First-principles data

## Mo3Al (space group Pm-3n), Mn on Mo's site
RPBE on r2SCAN geometries results
remark: not checked against measurements
dissolution energy of Mn with elemental bulk Mn and Mo as reference states: 0.56 eV